First-principles data

Q: What does MACE-MPA-0 (machine-learned potential) give for HfNi6Ge6 (space group P6/mmm, hexagonal) (+0.75% biaxial strain in the (0001) plane)?
A: The total energy per atom referenced to zero strain is 1.358 meV atom⁻¹ and the mean in-plane stress σ∥ (positive = tensile) is 2.078 GPa.

Task: estimate the PET-OMAD-S (machine-learned potential) result for CdZn2BiSb (space group P-3m1, trigonal) (-0.5% biaxial strain in the (0001) plane).
Answer: total energy per atom referenced to zero strain 0.285 meV atom⁻¹ and mean in-plane stress σ∥ (positive = tensile) -0.377 GPa

Task: estimate the GGA-PBEsol result for calcium thioaluminate (CaAl2S4) (space group I422, tetragonal) (+1.6% uniaxial strain along [100]).
Answer: c 5.852 Å, calculated density 2.472 g/cc, mean nearest-neighbour distance 2.366 Å, distance from calcium to the closest atom in its first coordination shell 2.993 Å, longest Ca–X distance (X = first-shell neighbor) 3.061 Å and average transverse strain -0.433 %

Q: What does r²SCAN give for hexagonal lanthana (+1.2% shear strain between [0001] and [1-100])?
A: The total energy per atom referenced to zero strain is 0.471 meV atom⁻¹ and the shear stress is 0.772 GPa.

Q: What does r²SCAN give for LaSc3O6 (space group Imm2, orthorhombic) (-1% biaxial strain in the (010) plane)?
A: The hole conductivity effective mass (directional harmonic mean) is 1.107 m₀, the total energy per atom referenced to zero strain is 2.881 meV atom⁻¹ and the mean in-plane stress σ∥ (positive = tensile) is -3.448 GPa.

Task: estimate the GGA-PBEsol result for Co3Cu (space group P-6m2).
Answer: formation enthalpy 0.07 eV atom⁻¹

Q: What does r²SCAN give for MgGaAlSe3Te (space group P1, triclinic)?
A: The modulus of rigidity (Hill average) is 19.56 GPa, the aggregate Young's modulus Y (VRH) is 49.66 GPa, the Hill-averaged Poisson ratio is 0.270, the polycrystalline longitudinal sound velocity is 3.838 km/s and the polycrystalline shear wave velocity is 2.156 km/s.

Q: What does HSE06+D3 give for sulphur dioxide (SO2) (space group Aea2, orthorhombic) (at 1 GPa)?
A: The CBM effective mass is 2.28 m₀.

Task: estimate the GGA-PBEsol result for SrRhHgGa2 (space group P4/mmm).
Answer: formation enthalpy -0.39 eV atom⁻¹

Q: What does GGA-PBEsol give for Ni3AgSn2Sb (space group Cm, monoclinic) (-3% biaxial strain in the (100) plane)?
A: The volume is 16.6 Å3/atom.

Task: estimate the MACE-MPA-0 (machine-learned potential) result for FeIr2Al4 (space group P42/mmc).
Answer: volume 14.5 Å3/atom

Q: What does r2SCAN+rVV10 give for Bi2As2Se3Te3 (space group R3m, rhombohedral)?
A: The CBM effective mass is 0.15 m₀.